Calculated properties

[a fit to the RPA's screening (on r²SCAN's bands)] t-lanthanum orthovanadate: range-separation parameter μ = 1.35 Å⁻¹
[a fit to the RPA's screening (on r²SCAN's bands)] ordered Mg0.5Cd0.5SnP2 [I-4, no. 82]: range-separation parameter μ = 1.18 Å⁻¹
[a fit to the RPA's screening (on r²SCAN's bands)] ordered MgTe0.75S0.25 [Pmm2, no. 25]: range-separation parameter μ = 1.11 Å⁻¹
[a fit to the RPA's screening (on r²SCAN's bands)] HfBaN2 [P4/nmm, no. 129]: range-separation parameter μ = 1.36 Å⁻¹
[a fit to the RPA's screening (on r²SCAN's bands)] BiNaRb2Se4 [I-42m, no. 121]: range-separation parameter μ = 1.12 Å⁻¹
[a fit to the RPA's screening (on r²SCAN's bands)] Ba3In2O6 [I4/mmm]: range-separation parameter μ = 1.35 Å⁻¹
[a fit to the RPA's screening (on r²SCAN's bands)] Ag2HgGeTe2Se2 [C2]: range-separation parameter μ = 1.17 Å⁻¹
[a fit to the RPA's screening (on r²SCAN's bands)] Ag2BeSnS4 [I-42m]: range-separation parameter μ = 1.27 Å⁻¹
[a fit to the RPA's screening (on r²SCAN's bands)] TlO(OH) [Pmn21]: range-separation parameter μ = 1.32 Å⁻¹
[a fit to the RPA's screening (on r²SCAN's bands)] CdZnTe2 [I-42d]: range-separation parameter μ = 1.15 Å⁻¹
[a fit to the RPA's screening (on r²SCAN's bands)] GaIn2BiS6 [P2_1/m, no. 11]: range-separation parameter μ = 1.24 Å⁻¹
[a fit to the RPA's screening (on r²SCAN's bands)] alpha-B2O3 [P3121]: range-separation parameter μ = 1.47 Å⁻¹
[a fit to the RPA's screening (on r²SCAN's bands)] Ag2BaTe2 [Pnma, no. 62]: range-separation parameter μ = 1.21 Å⁻¹
[a fit to the RPA's screening (on r²SCAN's bands)] Sr2PbO4 [Pbam]: range-separation parameter μ = 1.35 Å⁻¹
[a fit to the RPA's screening (on r²SCAN's bands)] ZnSb4(NH3)6S7 [P-1]: range-separation parameter μ = 1.18 Å⁻¹
[a fit to the RPA's screening (on r²SCAN's bands)] WMg3O6 [R-3, no. 148]: range-separation parameter μ = 1.38 Å⁻¹